Simulation summary

CH3N3O2Se (P-1), at p = 8 GPa
functional: r2SCAN+D3(BJ)
remark: without LO-TO splitting
highest optical phonon frequency at Γ: 3251 1/cm

AlAs2B7Sb6 (Pm)
functional: PET-MAD-S 1.6 (machine-learned potential)
remark: without LO-TO splitting
highest optical phonon frequency at Γ: 658 1/cm

MnFe8Ni3 (Pmmm)
functional: r2SCAN
remark: without LO-TO splitting
highest optical phonon frequency at Γ: 313 1/cm

Ga2In2NSb3 (R-3m)
functional: PBEsol
remark: without LO-TO splitting
highest optical phonon frequency at Γ: 164 1/cm